[DFT-r2SCAN] Y3P2Bi [P-3m1, #164]: volume = 25.5 Å³ per atom
[DFT-PBEsol] BaNiGa2 [Cmcm, #63]: average DOS within approximately ±0.2 eV of the Fermi level = 0.598 states/eV per atom
[HSE06+D3(BJ)] tellurium disulfide (TeS2) [P6_3/mmc, #194]: volume = 23.1 Å³ per atom
[HSE06+BSE] SbGaO2Se [P4mm], -0.75% biaxial strain in the (001) plane: median optical transition energy E_med = 4.723 eV